Cd₃MgS₄ [Amm2, #38] / DFT-PBE / atomic volume: 25 Å³ per atom